DFT results

monoclinic MnTiO<sub>4</sub> (space group P2/c, No. 13), neutral manganese-on-titanium antisite defect, 24-atom cell, from the pure elements by LDA (remark: not the ground state; doubtful: it includes the strain energy of another functional's geometry) -> defect formation energy 4.79 eV
monoclinic ordered Ga<sub>0.5</sub>Al<sub>0.5</sub>As<sub>0.125</sub>Sb<sub>0.875</sub> (space group Cm, No. 8), tin at the aluminum position (site 4 of 4), 1 in 12 by HSE06 -> calculated widest gap near the Fermi level 0.827 eV, calculated gap between filled and empty levels 0.000 eV